Computed values

compound  symmetry  case  functional  result
Zr6BiSb (zirconium bismuth antimonide)  Pm-3  -  SOGGA  DOS within ~0.4 eV of E_F 1.342 states/eV per atom
TiV2Ir intermetallic  P4_2/mmc  neutral Ti vacancy defect, 32-atom host supercell  DFT-LDA  DOS within ~0.4 eV of E_F 0.914 states/eV per atom
MoPt2-type WPt2  -  Sb atom occupying a W lattice site, 1/9 substitution  hybrid DFT (HSE06)  DOS within ~0.4 eV of E_F 0.387 states/eV per atom
CaMg6Gd intermetallic  P-6m2  -  PBEsol+SOC  DOS within ~0.4 eV of E_F 1.070 states/eV per atom; largest atomic spin magnetic moment 6.934 μB; magnitude of the largest atomic orbital magnetic moment 0.075 μB
Cu7In intermetallic  Fm-3m  -  hybrid DFT (HSE06)  DOS within ~0.4 eV of E_F 0.185 states/eV per atom
Y6Se2S3  C2/m  Hf atom occupying an Y lattice site (next to 6 S), 1/18 substitution  HSE03  DOS within ~0.4 eV of E_F 0.548 states/eV per atom
Mo3Ni intermetallic  Pm-3n  Ta atom occupying a Mo lattice site, 1/24 substitution  HISS  DOS within ~0.4 eV of E_F 0.764 states/eV per atom
cubic BaMoO3  -  Ce atom occupying a Ba lattice site, x_Ce = 25%  PBEsol+SOC  DOS within ~0.4 eV of E_F 0.725 states/eV per atom; largest atomic spin magnetic moment 0.893 μB; magnitude of the largest atomic orbital magnetic moment 0.933 μB
beta-ZrSi  Cmcm  Al atom occupying a Si lattice site, 1/12 substitution  hybrid DFT (HSE06)  DOS within ~0.4 eV of E_F 0.243 states/eV per atom
AgSn2InTe4 (silver tin indium telluride)  P2/m  neutral Ag vacancy defect, 32-atom host supercell  hybrid DFT (HSE06)  DOS within ~0.4 eV of E_F 0.328 states/eV per atom
tau-MnAl  P4/mmm  Fe substituting for Mn, 1 in 16  DFT (r2SCAN)  DOS within ~0.4 eV of E_F 0.511 states/eV per atom; degree of spin polarisation around E_F -37.82 %; largest atomic spin magnetic moment 2.977 μB
La2ZnGa2 intermetallic  C2/m  neutral H interstitial, 30-atom host supercell  DFT (r2SCAN)  DOS within ~0.4 eV of E_F 0.538 states/eV per atom